Simulation summary

1. germanium(IV) selenide (GeSe2), (110) thin film, thickness: approx. 7 Å: PBEsol computed band gap 0.0 eV
2. hexagonal Ta2ZrN3 in P-62m, No. 189: PBE density of states within about 0.2 eV of the Fermi level 0.248 states/eV per atom
3. monoclinic MgCd2HgSe4 in Cm, No. 8: PBEsol formation energy -0.6 eV/atom
4. tetragonal lead zirconate titanate 50/50 (Pb2ZrTiO6) in I4mm, No. 107: PBE0 computed widest gap near the Fermi level 4.370 eV, computed gap between filled and empty levels 4.370 eV